## (0001) trigonal Bi8Se7 surface (space group P-3m1), outermost layer Se, subsurface Bi, Se, Bi, Se, Bi, Bi, Se, Bi, Se, Bi, Se, Bi, Bi, Se, Bi, Se, Bi, Se and Bi and, on the other side, outermost layer Se, subsurface Bi, Se, Bi, Se, Bi, Bi, Se, Bi, Se, Bi, Se, Bi, Bi, Se, Bi, Se, Bi, Se, Se, Bi, Se, Bi, Se, Bi, Bi, Se, Bi, Se, Bi, Se, Bi, Bi, Se, Bi, Se, Bi, Se and Bi
r2SCAN+rVV10 results
mean surface energy: 0.15 J/m²
cleavage energy: 19.3 meV/Å²
mean tensile surface stress averaged over directions: 0.2 N/m

## ScGe0.233Si0.767 (space group Cmcm), random alloy
r2SCAN results
mixing energy: 3.4 meV/atom
interaction parameter: 0.038 eV per shared site
density: 3.79 g/cm³
volume above Vegard's law: 0.0 %

## (1 0 0) monoclinic Rb2GeB4O9 surface (space group P2_1), outermost layer O, subsurface O
r2SCAN results
outer atoms move out from slab middle (O): 0.01 Å

## rhombohedral CaSnF6 (space group R-3), F self-interstitial (F_i)
HSE06 results
transition level above valence band (+1/0): 1.15 eV
transition level below conduction band (+1/0): 7.00 eV
transition level above valence band (0/-1): 2.90 eV
transition level below conduction band (0/-1): 5.25 eV

## (0001) rhombohedral Sr2CaAg2Al7 surface (space group R-3m), outermost layer half a plane of Al, subsurface Sr
r2SCAN results
work function: 2.48 eV

## tetragonal ordered CuGa0.5Al0.5Te2 (space group I-4), N at the Te position (N_Te), in the growth regime where the defect forms most readily
r2SCAN+rVV10 with HSE06 band edges results
formation energy with Fermi level in mid gap: 2.88 eV

## cubic SnTe3O8 (space group Ia-3), C at the O position (C_O), on the 16c site with fractional coordinates (0.17, 0.17, 0.17)
r2SCAN with HSE06 band edges results
remark: further charges may be stable
emission width at 300 K (hole capture at charge -2): 0.64 eV

## (1 0 0) tetragonal SrTe3O8 surface (space group P4_2/m), outermost layer half a plane of O, subsurface O and 2 O, from the bulk band edges
r2SCAN results
ionization potential: 7.66 eV

## monoclinic Pb2CdO2IBr (space group Cm)
r2SCAN+rVV10 results
formation energy: -1.18 eV/atom

## (1 1 1) low-temperature monoclinic BaBiO3 surface (space group P2_1/c), outermost layer 2 O, subsurface 2 O and O
r2SCAN results
outer atoms move out from slab middle (O): -0.46 Å

## V0.25Ti0.75B2 (space group P6/mmm), disordered solid solution
r2SCAN results
mean nearest neighbour distances (V–B): 2.35 Å
mean nearest neighbour distances (Ti–B): 2.36 Å

## triclinic YCuW2O8 (space group P-1), N at the O position (N_O), 2i position, fractional coordinates 0.46, 0.3, 0.52
DD-RSH-CAM results
remark: further charges may be stable
transition level above valence band (0/-1): 2.43 eV
transition level below conduction band (0/-1): 1.04 eV

## BaSbSe2F (space group P-1), (011) surface, ending in Ba over Se
r2SCAN+rVV10 results
outer atoms move out from slab middle (Ba): -0.32 Å

## hexagonal delafossite YCuO2, vacant Cu site (Vac_Cu)
r2SCAN with HSE06 band edges results
remark: further charges may be stable
zero phonon line (electron capture at charge 0): 3.37 eV
relaxation energy (electron capture at charge 0): 0.52 eV
mean phonon energy (electron capture at charge 0): 60 meV
lower bound on the Huang Rhys factor (electron capture at charge 0): 8.8
classical barrier to nonradiative capture (electron capture at charge 0): 3.85 eV
emission peak if radiative (electron capture at charge 0): 2.84 eV

## orthorhombic PtP2O6 (space group Pmna), vacant Pt site (Vac_Pt)
r2SCAN with HSE06 band edges results
remark: further charges may be stable
zero phonon line (electron capture at charge -1): 2.47 eV
relaxation energy (electron capture at charge -1): 0.70 eV
mean phonon energy (electron capture at charge -1): 117 meV
lower bound on the Huang Rhys factor (electron capture at charge -1): 6.0
classical barrier to nonradiative capture (electron capture at charge -1): 1.13 eV
emission peak if radiative (electron capture at charge -1): 1.78 eV

## sapphire (Al2O3), F–vacancy defect pair (F_O–Vac_Al)
r2SCAN results
remark: v_Al can rearrange into a lower defect
binding energy (positive if they attract) (F_O(+1) + v_Al(-1) → F_O–v_Al(0)): 1.53 eV
binding energy (positive if they attract) (F_O(+1) + v_Al(-2) → F_O–v_Al(-1)): 1.70 eV
binding energy (positive if they attract) (F_O(+1) + v_Al(-3) → F_O–v_Al(-2)): 1.84 eV

## orthorhombic In2TiO5 (space group Pnma), Ni at the In position (Ni_In), on the 4c site with fractional coordinates (0.17, 0.25, 0.74)
r2SCAN with HSE06 band edges results
unpaired electrons (charge +1): 0.00
unpaired electrons (charge 0): 1
unpaired electrons (charge -1): 2

## rhombohedral Na2Ta4O11 (space group R-3c), Na-on-Ta antisite defect (Na_Ta), 6b (0, 0, 0)
r2SCAN with HSE06 band edges results
remark: further charges may be stable
transition level above valence band (0/-1): 1.65 eV
transition level below conduction band (0/-1): 3.36 eV
transition level above valence band (-1/-4): 1.71 eV
transition level below conduction band (-1/-4): 3.30 eV

## tetragonal BaLa2ZnS5 (space group I4/mcm), vanadium at the Zn position
HSE06 results
remark: further charges may be stable
transition level above valence band (+2/+1): 0.31 eV
transition level below conduction band (+2/+1): 2.02 eV
transition level above valence band (+1/0): 1.51 eV
transition level below conduction band (+1/0): 0.82 eV

## (0 0 1) monoclinic V5Se4 surface (space group C2/m), outermost layer Se, subsurface V
r2SCAN results
tensile surface stress averaged over directions: 0.0 N/m

## α-quartz SiO2, C–F defect pair (C_Si–F_i)
HSE06 results
remark: C_Si–F_i(0) can rearrange into a lower defect; C_Si–F_i can rearrange into a lower defect
transition level above valence band (0/-2): 5.75 eV
transition level below conduction band (0/-2): 2.04 eV

## monoclinic Zn3Te2Se (space group Cc), Te self-interstitial (Te_i)
r2SCAN+rVV10 with HSE06 band edges results
remark: further charges may be stable
unpaired electrons (charge +2): 0.00
unpaired electrons (charge 0): 0.00
unpaired electrons (charge -1): 1

## (1 1 0) orthorhombic Tb3InS6 surface (space group Pnnm), outermost layer half a plane of In2S4, subsurface S
r2SCAN results
mean surface energy: 0.69 J/m²
filled surface states above valence top: 0.87 eV
mean tensile surface stress averaged over directions: 0.5 N/m

## orthorhombic Mg2ZnSeS2 (space group Cmc2_1), Se-on-S antisite defect (Se_S), in the growth regime where the defect forms most readily
r2SCAN with HSE06 band edges results
formation energy with Fermi level in mid gap: -0.04 eV

## monoclinic Ba(N3)2 (space group P2_1/m), C at the N position (C_N), Wyckoff position 2e at (0.35, 0.25, 0.89), chemical potentials fixed by the host's decomposition products
r2SCAN with HSE06 band edges results
formation energy with Fermi level in mid gap: 1.38 eV

## (1 1 0) cubic AlF3 surface, outermost layer half a plane of F, subsurface AlF
r2SCAN results
surface energy: 1.09 J/m2

## (10-11) hexagonal RbMgCl3 surface (space group P6_3/mmc), outermost layer RbCl2 (out of RbCl3), subsurface RbCl, from the bulk band edges
HSE06 results
ionization potential: 7.45 eV

## orthorhombic Dy2ZnS4 (space group Pnma), vacant S site (Vac_S), 8d: 0.17, 0.52, 0.25
r2SCAN with HSE06 band edges results
remark: further charges may be stable; 4f levels left out
transition level above valence band (+2/0): 1.99 eV
transition level below conduction band (+2/0): 1.33 eV

## (1 0 0) Gd2S3-type Y2O3 surface, outermost layer O, subsurface 2 O
r2SCAN results
outer atoms move out from slab middle (O): -0.30 Å

## GdNiIn2 (space group Cmcm), (010) surface, ending in Gd over 2 In
r2SCAN results
work function: 3.12 eV

## (11-20) 21R-SiC surface, outermost layer SiC, subsurface SiC, from the bulk band edges
r2SCAN results
electron affinity: 3.92 eV
measured: SiC (4H, P63mc): electron affinity 3.2 eV

## Hf2Cd (space group I4/mmm), (103) surface, ending in Hf2Cd over Hf2Cd
r2SCAN results
surface energy: 1.66 J/m2